r²SCAN gives tetragonal rubidium sodium mercury fluoride (Rb$_2$NaHgF$_6$) [I4/mmm, #139] a hull distance of 0.0 meV atom⁻¹, an energy of cohesion of 3.18 eV/atom, a ρ of 4.99 g/cc and a formation energy with SOC of -2.357 eV/atom.